HSE06 on r2SCAN geometries predicts that an O atom (bonded to 1 In and 2 Ga; to 1 In and 3 Ga without the defect; 1.78 Å from the defect) at an O vacancy (charge +2; the missing O was bonded to 2 Ga and 1 Zn; nearest metals Ga at 2.3 Å, Zn at 2.4 Å, Ga at 2.4 Å, Ga at 3.1 Å and In at 3.5 Å) in amorphous InGaZnO4 (remark: such values missed their lab check; a learned potential made the glass) has a C_Q (e²qQ/h) of ¹⁷O of -4.92 MHz.